Computed values

Formula  Symmetry  System  Functional  avg. distance from Ni to its 10 NNs [Å]  avg. distance from Pt to its 10 NNs [Å]
monoclinic La2NiPtCu4  #7  2:2 superlattice  r2SCAN meta-GGA  2.732  2.786